crystal	case	theory	remark	peak total electron-impact ionisation cross-section [Å²]
gaseous SBr2	name: sulfur dibromide	binary-encounter-Bethe (BEB) theory on Hartree-Fock orbitals with an ωB97M-V threshold	this method missed its lab check	11.2